SCAN gives ordered Ga₀.₅In₀.₅S in R3m, rhombohedral (lattice parameters set to ScInS₂ values) (remark: doubtful: a control may not isolate what it is meant to, or may not be quite as described) a calculated band gap of 0.53 eV. r2SCAN meta-GGA predicts that TaAl₄ in R-3m, rhombohedral has a density of 5.779 g/cm³, a mean distance to the nearest neighbour of 2.777 Å, a lattice constant a of 2.939 Å, a lattice constant c of 33.29 Å and a mean distance from the Ta site to its 12 nearest neighbours of 2.880 Å. HSE12s+SOC gives Cs₂Al₂P₂S in C2/m, monoclinic (+1% (001) biaxial strain) (remark: without LO-TO splitting) a highest zone-center phonon frequency of 434 cm⁻¹. r2SCAN+D3(BJ)-ATM gives TaVMo₂ in Cmmm, orthorhombic a formation energy of -0.08 eV per atom.